First-principles data

chalcopyrite MgGeAs2, start: r²SCAN | derived from G0W0 from r2SCAN | theoretical absolute difference between the G0W0 band gap and 1.7 eV 0.01 eV
SrNb2WSe6 in P-62m, start: r²SCAN | derived from G0W0 from r2SCAN | theoretical absolute difference between the G0W0 band gap and 1.7 eV 0.18 eV
defect chalcopyrite CdIn2Te4, start: r²SCAN | derived from G0W0 from r2SCAN | theoretical absolute difference between the G0W0 band gap and 1.7 eV 0.17 eV
MgIn2Te4 in I-42m, start: r²SCAN | derived from G0W0 from r2SCAN | theoretical absolute difference between the G0W0 band gap and 1.7 eV 0.15 eV
ordered Cd0.5Zn0.5Se in R3m, start: r²SCAN | derived from G0W0 from r2SCAN | theoretical absolute difference between the G0W0 band gap and 1.7 eV 0.31 eV